{"formula": "Cu substitution for Si at the (112)[1-10] symmetric tilt GB in C11b-type MoSi2", "case": "substituting for Si 2.8 Å from the boundary plane, one solute atom per 0.82 nm²", "xc": "DFT (r2SCAN)", "remark": "not checked against measurements", "segregation energy relative to a substitutional site in bulk MoSi2 (negative = favorable segregation) [eV]": -0.21}